Calculated properties

Formula & System & Functional & Remark & Result \\
\hline
gaseous Cu(PH3) & name: (phosphine)copper & PBE0-D3(BJ)//ωB97X-D3(BJ) & not checked against measurements & IE_v 5.95 eV; IP_ad 5.88 eV; electron affinity (vertical) 0.36 eV; adiabatic electron affinity (anion is a weakly bound complex of fragments) 0.81 eV; VDE of the anionic complex of weakly interacting fragments 1.24 eV \\
gaseous Li(dmae) & name: (2-dimethylaminoethoxo)lithium & ωB97M-V//ωB97X-D3(BJ) & not checked against measurements & IE_v 7.65 eV; IP_ad 7.27 eV \\
gaseous CoOBr2 & name: dibromooxocobalt & PBE0-D3(BJ)//ωB97X-D3(BJ) & not checked against measurements & IE_v 10.63 eV; adiabatic ionisation energy to the rearranged cation 9.23 eV; electron affinity (vertical) 3.82 eV \\
gaseous AlMe2(OAc) & name: (acetato)dimethylaluminium & CCSD(T)//ωB97X-D3(BJ) & not checked against measurements & IE_v 9.86 eV; IP_ad 8.92 eV \\
gaseous Si(nPr)Cl & name: chloro(propyl)silicon & B2GP-PLYP-D3(BJ)//ωB97X-D3(BJ) & not checked against measurements & IE_v 8.56 eV; IP_ad 8.10 eV; electron affinity (vertical) 0.62 eV; VDE of the anion 1.05 eV \\
gaseous SeCl(OEt) & name: chloro(ethoxo)selenium & B2GP-PLYP-D3(BJ)//ωB97X-D3(BJ) & not checked against measurements & IE_v 8.83 eV; IP_ad 8.49 eV; electron affinity (vertical) 0.07 eV; EA (adiabatic) 1.70 eV; VDE of the anion 3.42 eV \\
gaseous TaCl5(CO) & name: carbonylpentachlorotantalum & B2GP-PLYP-D3(BJ)//ωB97X-D3(BJ) & not checked against measurements & IE_v 10.61 eV; IP_ad 10.03 eV; electron affinity (vertical) 2.13 eV; EA (adiabatic) 2.70 eV; VDE of the anion 3.16 eV \\
gaseous Mo(C2H4)(CO)5 & name: pentacarbonyl(ethylene)molybdenum & ωB97M-V//ωB97X-D3(BJ) & not checked against measurements & IE_v 7.79 eV; adiabatic electron affinity (anion is a weakly bound complex of fragments) 0.62 eV; VDE of the anionic complex of weakly interacting fragments 1.98 eV \\
gaseous SbEt & name: ethylantimony & r2SCAN-D4//ωB97X-D3(BJ) & not checked against measurements & IE_v 8.03 eV; IP_ad 7.95 eV; electron affinity (vertical) 0.94 eV; EA (adiabatic) 1.01 eV; VDE of the anion 0.99 eV \\
gaseous Ti(iPr)Cl3 & name: trichloro(isopropyl)titanium & ωB97M-V//ωB97X-D3(BJ) & not checked against measurements & IE_v 9.64 eV; IP_ad 8.87 eV; electron affinity (vertical) 1.82 eV; EA (adiabatic) 2.37 eV; VDE of the anion 2.76 eV \\
gaseous SiBr2 & name: dibromosilylene & B2GP-PLYP-D3(BJ)//ωB97X-D3(BJ) & - & IE_v 9.55 eV; IP_ad 9.14 eV \\
gaseous Y(SH)3 & name: tris(sulfanyl)yttrium & CCSD(T)//ωB97X-D3(BJ) & not checked against measurements & IE_v 9.84 eV; IP_ad 8.90 eV; electron affinity (vertical) 1.12 eV; EA (adiabatic) 1.38 eV; VDE of the anion 1.70 eV \\